Computed values

GaAl$_{3}$P$_{3}$Sb in Cm, no. 8; r2SCANh; computed minimum vertical band gap 1.117 eV
Ge₂IrNi₂Pd in P4mm, no. 99; MS1; average DOS within approximately ±0.2 eV of the Fermi level 0.413 states/eV per atom